* Sr2Bi2O5 (space group Pnma): r2SCAN meta-GGA bulk modulus B0 50 GPa
* CoSn (space group P6/mmm), (20-21) surface: r2SCAN meta-GGA surface energy per unit area 1.22 J m⁻²
* (102)-oriented CuAlSn2As4 surface (space group I-42m): r2SCAN meta-GGA E_vac − E_VBM 4.96 eV
* AuIn7Ga8Al16O48 (space group P2): HSE06 hybrid DFT volume per atom 11.6 Å³ per atom
* Ni3As (space group Cmcm): r2SCAN meta-GGA enthalpy of formation -0.15 eV per atom
* Mg3SiSe (space group R-3m): r2SCAN+rVV10 bulk modulus B0 47 GPa
* (0001)-oriented NaIrS2 surface (space group R-3m), differently terminated: r2SCAN+rVV10 (remark: may be polar) surface energy per unit area 1.30 J m⁻²
* (012)-oriented molybdenum trisulfide surface (space group P21/m): r2SCAN+rVV10 surface energy per unit area 0.09 J m⁻²
* Li4BaAs2 (space group R-3m): HSE06+D3 calculated E_gap 1.15 eV
* LaCo3Pt2 (space group P6/mmm): r2SCAN meta-GGA (remark: the magnetic order is undecided) magnetic moment 0.96 μB per atom
* Cs2LiAlTe2Br2 (space group P2/c): HSE06 hybrid DFT calculated smallest valence-to-conduction band separation at the same k-point 3.15 eV, calculated band gap in the presence of spin-orbit coupling 2.77 eV
* NbVO4 (space group Pbcn): HSE06 hybrid DFT max. atomic moment 1.50 μ_B, net magnetization 0.18 T, energy of the lowest non-ferromagnetic order relative to the ferromagnetic state -8 meV per magnetic atom
* BiSiS3 (space group R-3): r2SCAN+rVV10 enthalpy of formation -0.55 eV per atom
* Cs2Ir2P2Cl (space group I4/mmm): r2SCAN+rVV10 magnetic moment 0.00 μB per atom
* (011)-oriented GdSc22AlTe12S24 surface (space group Pmm2): r2SCAN+rVV10 (remark: may be polar) surface energy per unit area 0.69 J m⁻²
* Ru4SeS7 (space group R3): HSE06 hybrid DFT calculated E_gap 1.60 eV
* Pm4O5Se (space group P-3m1), start: r²SCAN: GW (G0W0 from r2SCAN) (remark: 4f levels left out) calculated E_gap 4.07 eV
* Ta6In3C4 (space group R3m): r2SCAN meta-GGA shear modulus G 69 GPa, Young modulus 182 GPa
* (100)-oriented NiSi3 surface (space group P21/m), without spin polarization: r2SCAN+rVV10 workfunction 4.61 eV
* (001)-oriented lanthanum vanadate surface (space group I41/a): r2SCAN+rVV10 E_vac − E_VBM 7.07 eV
* FeSi-type OsSi (space group P213): r2SCAN meta-GGA bulk modulus B0 224 GPa
* ScVOs2 (space group Fm-3m): r2SCAN meta-GGA mass per unit volume 13.38 g/cm^3, energy above the lowest-energy combination of other phases 42 meV per atom, cohesion energy 6.65 eV per atom, electronic DOS g(EF) 0.16 per eV per atom
* TbZnAsO (space group P4/nmm): r2SCAN meta-GGA (remark: 4f moments left out) magnetic moment 0.00 μB per atom
* Co6O7 (space group C2/m): r2SCAN+U+rVV10 enthalpy of formation -1.12 eV per atom
* Ni3Ti5GeO15 (space group P21): r2SCAN+U volume per atom 11.2 Å³ per atom
* Rb2Zn3Mo6O16 (space group P-3m1): r2SCAN meta-GGA calculated E_gap 1.85 eV
* silver(II) disulfate (space group C2/c): r2SCAN meta-GGA bulk modulus B0 16 GPa
* CdAlO2 (space group R-3m), (0001) surface: r2SCAN+U surface energy per unit area 0.29 J m⁻²
* (001)-oriented SrPbS2 surface (space group I41/amd): r2SCAN+rVV10 surface energy per unit area 0.46 J m⁻²
* LiSc2Ti2N5 (space group P41): GLLB-SC calculated offset of the lowest direct bandgap above the fundamental bandgap with the GLLB-SC functional 0.08 eV
* ErAuO2 (space group R-3m): the study of doping limits (r2SCAN, against HSE06's band edges) p-type doping limit above the VBM -0.85 eV, upper limit of the Fermi level under n-type doping, measured down from the CBM 1.71 eV
* LaCu3As2 (space group P-3m1): r2SCAN meta-GGA mass per unit volume 7.63 g/cm^3, energy above the lowest-energy combination of other phases 65 meV per atom, cohesion energy 4.16 eV per atom, electronic DOS g(EF) 0.03 per eV per atom